HSE06 on r2SCAN geometries predicts that an In atom (bonded to 5 O at 2.08 to 2.29 Å) in amorphous indium zinc oxide with an atomic In:Zn ratio of 2:1 (defect-free, quenched sample 7) (remark: such values missed their lab check, which had only other elements; a learned potential made the glass) has a C_Q (e²qQ/h) of ¹¹⁵In of -147 MHz.
r2SCAN+rVV10 gives a freestanding ZrO2 membrane with (001) faces and 6 cation layers, derived from the tetragonal P42/nmc polymorph (indexed on a 3.6 × 3.6 × 5.2 Å cell, with 2 × (O replaced by NH) on each face per 26 Å² cell) (remark: not checked against measurements; the bare film is only metastable) a surface functionalization energy per O replaced by NH (from the bare film, reactant NH3, byproduct H2O, negative if downhill) of 1.147 eV.
r2SCAN+rVV10 gives non-polar orthorhombic HfO2 (space group Pbcn) co-doped with 3.12 cat.% La and 3.12 cat.% V (stress-free, one quasi-random Hf30LaVO64 cell) an effective coordination number of oxygen of 2.8 and an average first-shell bond length of O of 2.068 Å.
rev-vdW-DF2 gives the dissociation step *N2 → 2 *N on the (110) facet of RuAl terminated by both Al and Ru (remark: this method missed its lab check) an activation energy (Ea) relative to the adsorbed reactant state of 1.87 eV and an apparent activation energy relative to the gas-phase reactant of 0.94 eV.
HSE06 gives a Si vacancy near the SiO2/4H-SiC(1-100) interface (2.8 Å into the 4H-SiC from interface 1, at a site bonded to 4 C) (remark: one site in one model; the defect moves or rebonds away from this site; this method missed its lab check) an isotropic C-13 hyperfine coupling of the atom with the most spin at charge state 0 of 62.2 MHz.
HSE06 predicts that the V_{P}–N_{P} complex in gallium phosphide (GaP) (charge 0, spin 1/2, about C1 symmetry, nucleus: P with 4 Ga at 2.35 to 2.38 Å, 6.16 Å from the atom with the most spin) (remark: this charge is never the stable one; the isotropic part lacks core polarization) has a ³¹P principal hyperfine coupling constant (smallest in magnitude) of 54.9 MHz, an intermediate-magnitude principal value of the ³¹P hyperfine tensor of 56.2 MHz and a ³¹P HFC Azz (principal value of largest magnitude) of 77.7 MHz.
PBEsol gives the Co monomer on Ta(110) with a quarter of the first-layer atoms replaced by Sb (remark: not checked against measurements; the adatom is metastable, as it's lower once it enters or rearranges the surface; the adatom is partly embedded, or the surface buckles under it; functionals disagree on its spin; the added element's arrangement is assumed) an activation energy for adatom hopping along the easiest direction of 0.927 eV and an E_exch, barrier for swapping with a top-layer atom of 0.247 eV.
r2SCAN gives the Si_{Ga}–In_{Ga} complex in gallium nitride (GaN) (charge +1, C1 symmetry, local vibrational mode: the 6th highest of 7, in a phonon gap) a fraction of the mode's kinetic energy localized on the defect's Si atom of 0.42, a squared amplitude of the normalised mass-weighted eigenvector on one N atom at a distance of 1.78 Å from the defect Si of 0.11, a squared amplitude of the normalised mass-weighted eigenvector on one N atom at a distance of 1.77 Å from the defect Si of 0.10, a fractional contribution to the mode kinetic energy from a Ga atom in the neighbourhood of the defect of 0.06, a squared amplitude of the normalised mass-weighted eigenvector on one N atom at a distance of 1.79 Å from the defect Si of 0.04 and a squared amplitude of the normalised mass-weighted eigenvector on one N atom at a distance of 1.76 Å from the defect Si of 0.04.
optB88-vdW//rev-vdW-DF2 predicts that the reaction Co(iPr-amd)2(g) + Si2H6(g) → CoSi2(s) + 2 HiPr-amd(g) + 2 H2(g) (HiPr-amd: N,N'-diisopropylacetamidine, iPr-amd: N,N'-diisopropylacetamidinate) (remark: this method missed its lab check, putting depositions too far uphill) has a reaction energy without zero-point or thermal corrections of -3.23 eV, a Gibbs free energy of reaction at 200 °C and 1 bar partial pressure of each gas of -4.34 eV, a Gibbs free energy of reaction at 300 °C and 1 bar partial pressure of each gas of -4.58 eV and a Gibbs free energy of reaction at 400 °C and 1 bar partial pressure of each gas of -4.83 eV.
r2SCAN+rVV10 predicts that cadmium-doped wurtzite ZnO (8.33% of cation sites) ((0001) film at 0% biaxial strain, one quasi-random Zn44Cd4O48 cell, single domain) (remark: not checked against measurements) has a piezoelectric tensor component e33 of 1.37 C/m², a piezoelectric tensor component e31 of -0.68 C/m², a piezoelectric tensor component e15 of -0.54 C/m² and a substrate-clamped piezoelectric coefficient (e31,f) of -1.44 C/m².
r2SCAN gives Fe on Al's site at the Al core of the 30° Shockley partial in AlAs (F-43m) (Burgers vector 1/6⟨112⟩, line along ⟨110⟩, glide plane (111), core structure: glide set, with its core atoms paired along the line, one defect per 16.1 Å of line) (remark: this method missed its lab check in Si; includes the potential of a charged line, which depends on the cell) a defect–dislocation binding energy at midgap EF, q = +1 at the core and q = -1 in the bulk, positive for attraction of 0.65 eV and a dislocation binding energy of the defect with charge -1, positive if attractive of 0.10 eV.
RPBE predicts that Sb_2/O-TiN(111) (full O layer on the next N sites) (lowest form found, unreacted with the surface) (remark: the same calculation in r2SCAN+rVV10 missed its lab check; an idealized termination) has an Eb/n relative to isolated adatoms (positive = attractive) of 1.02 eV, a dissociation energy for loss of one atom as an isolated adatom of 2.03 eV and a per-atom atomisation energy of the adsorbed cluster into gas-phase atoms, leaving the clean slab of 1.25 eV.
r2SCAN+rVV10 predicts that antipolar orthorhombic (Pbca) HfO2 with Gd on 6.25% of the cation sites and compensating vacancies on 1.56% of the O sites (clamped to the polar phase's (111) plane at 0% biaxial strain, in its own lowest orientation, one quasi-random Hf30Gd2O63 cell) has an effective coordination number of gadolinium of 6.9, an average first-shell bond length of Gd of 2.315 Å, an effective coordination number of hafnium of 6.7, an average first-shell bond length of Hf of 2.128 Å, an effective coordination number of oxygen of 3.4 and an average first-shell bond length of O of 2.134 Å.
CCSD(T)//ωB97X-D3(BJ) gives the gas-phase dissociative electron attachment e⁻ + SiCl3(NEtMe) → SiCl3⁻ + NEtMe (remark: not checked against measurements) a thermochemical onset at 0 K of 1.33 eV.
RPBE on rescaled r2SCAN geometries predicts that (111) cleavage through a layer of substitutional Al on Cu sites in Cu (#225) (18.09 Al per nm² or 1 per primitive cell of the plane, neutral cell, cut between atomic planes 2.06 Å apart) (remark: not checked against measurements) has a change in the work of rigid separation from the pure host value, per aluminum atom of -0.11 eV, a critical stress σc for rigid cleavage, estimated at the r²SCAN peak-stress opening of 16.4 GPa and a relative change in maximum cleavage stress with respect to the pristine crystal, estimated at the separation where the r²SCAN traction peaks of -5.5 %.
transition-state theory with Eckart tunneling on ωB97M-V//ωB97X-D3(BJ) gives the gas-phase reaction SiH3N(CH3)2 + H2O2 → SiH3OOH + HN(CH3)2 (remark: this method missed its lab check on rates) a log10 of the high-pressure-limit rate constant (cm³ molecule⁻¹ s⁻¹) at 100 °C of -20.5, a log10 of the high-pressure-limit rate constant (cm³ molecule⁻¹ s⁻¹) at 200 °C of -19.2, a log10 of the high-pressure-limit rate constant (cm³ molecule⁻¹ s⁻¹) at 300 °C of -18.4 and a log10 of the high-pressure-limit rate constant (cm³ molecule⁻¹ s⁻¹) at 400 °C of -17.7.
PBEsol predicts that substitutional W on a Si site at the C54 TiSi2(001)/Si-terminated 3C-SiC(111) coincidence interface (one solute atom per 0.59 nm², matched at 3:7 surface cells, rotated by 10.7°, SiC strained by 1.6% and 1%, with a the shortest axis and c the longest) (remark: the same calculation in r2SCAN missed its lab check; an idealized interface, with no sites tried inside the SiC) has a Rice-Wang change in work of separation per solute atom, solute on the TiSi2 fracture surface (negative if embrittling) of 0.72 eV.
RPBE predicts that the V_{Au}–H_{i} complex in Au (#225) (remark: not checked against measurements) has a formation energy relative to the most stable H site of 0.10 eV.
G0W0@ωB97X-D3(BJ)//ωB97X-D3(BJ) predicts that gaseous [LiH]2 (name: lithium hydride dimer) (remark: not checked against measurements) has a binding energy of occupied level 2 counted down from the HOMO, degenerate levels counted once of 9.8 eV.
r2SCAN+rVV10 gives lanthanum-doped HfO2 in the polar Pca2_1 phase, La on 6.25% of cation sites with compensating V_O on 1.56% of O sites (clamped to the polar phase's (001) plane at -2% biaxial strain, in its own lowest orientation, one quasi-random Hf30La2O63 cell) a V/N_cation of 33.68 Å3 and a half the trace of the in-plane stress tensor (tensile positive) of -1.1 GPa.
r2SCAN predicts that a Ga atom (bonded to 4 O at 1.85 to 1.87 Å) in amorphous gallium zinc oxide with an atomic Ga:Zn ratio of 1:1 (defect-free, quenched sample 5) (remark: such values missed their lab check; a learned potential made the glass) has a ⁷¹Ga C_Q of 7.1 MHz and an EFG tensor asymmetry of 0.70.
optB88-vdW//rev-vdW-DF2 predicts that the surface reaction CH2C(O)CHC(CH)O* + O* ⟶ CHC(O)CHC(CH)O* + OH* on the Ir(100) slab (remark: the same calculation in rev-vdW-DF2 missed its lab check) has an activation energy relative to the separately adsorbed reactants of 1.23 eV.
r2SCAN+rVV10 gives a single Ru adatom on Pt(111) under 3% of biaxial compression (remark: this method missed its lab check on metal adatoms; the program warned about an electronic state) an Ead, free-atom reference (negative for exothermic adsorption) of -4.562 eV.
RPBE gives an unsaturated bond on a Si atom bonded to three O atoms, close to the interface of SiO2 on Si(001) (3.1 Å into the amorphous SiO2 from interface 1, total charge 0, reaction: Si-Cl + H2O → Si-OH + HCl) (remark: one path at one site in one model; the top is that of the reactants' approach, before the bond breaks; the products have a lower arrangement; not checked against measurements) a reverse barrier of 0.93 eV.
DD-PBE0 on HSE06 geometries predicts that the S_{As}–Ga_{As} complex in gallium arsenide (GaAs) (charge +1, spin 1, about Cs symmetry, nucleus: Ga with 1 Ga at 2.39 Å, 2 As at 2.47 Å and 1 S at 2.50 Å, 2.39 Å from the atom with the most spin) (remark: the ground state is unsure; the isotropic part lacks core polarization) has an isotropic hf interaction constant a of ⁶⁹Ga of -65.3 MHz and an anisotropic part (A∥ − a_iso)/2 of the ⁶⁹Ga hyperfine interaction of 1.89 MHz.
HSE06 on r2SCAN geometries gives a Zn atom (bonded to 5 O; 3.65 Å from the defect) at an O vacancy (charge +2; the missing O was bonded to 1 In and 2 Ga; nearest metals Ga at 2.4 Å, In at 2.5 Å, Ga at 2.5 Å, Zn at 2.9 Å and Zn at 3.3 Å) in amorphous indium gallium zinc oxide with an atomic ratio of In:Ga:Zn = 1:3:2 (remark: such values missed their lab check; a learned potential made the glass) a ⁶⁷Zn C_Q of 14.2 MHz.
HSE06 at r2SCAN's lattice gives the Zr_{Sc}–Al_{Sc} complex in bixbyite Sc2O3 (charge 0, C1 symmetry) an average distance between the defect Al atom and 5 neighboring O atoms of 1.958 Å.
CCSD(T)//ωB97X-D3(BJ) gives gaseous SiMe3(iBu) (name: isobutyltrimethylsilane) (remark: not checked against measurements) a vertical ionization potential of 9.89 eV and an IP_ad of 8.85 eV.
binary-encounter-Bethe (BEB) theory on Hartree-Fock orbitals with an ωB97M-V threshold predicts that gaseous InFCl (name: chlorofluoroindium) (remark: this method missed its lab check) has a peak electron-impact total ionization cross section (TICS) of 7.66 Å².
r2SCAN+rVV10 predicts that the band of the wag of NH2 bonded to Al (mixed with the torsion of NH2 bonded to Al; 5 modes per cell) at the reacting site before the step N-H* + HfCl4 → N-HfCl3* + HCl on AlN(10-10), with one NH2 on each top Al and one H on each top N (0.9 nm² cell) has a contribution of the assigned motion to the band of 65 %.
r2SCAN gives I_{i} in tantalum nitride (TaN) (#189) (I takes a site of N and pushes that atom out, under 1 bar each of HI and H2, if no compound forms) (remark: not checked against measurements; the small cell strains the interstitial, raising its energy) a base-10 logarithm of the solid solubility of iodine at 100 °C in atoms per matrix atom of -180.9, a base-10 logarithm of the solid solubility of iodine at 400 °C in atoms per matrix atom of -102.8 and a base-10 logarithm of the solid solubility of iodine at 800 °C in atoms per matrix atom of -66.5.
r2SCAN on PBEsol geometries predicts that bromine atoms randomly occupying molybdenum lattice sites in Mo (#229) (6.0 per 100 lattice sites) has an electronic density of states at the Fermi energy, N(EF) of 0.60 states/(eV atom).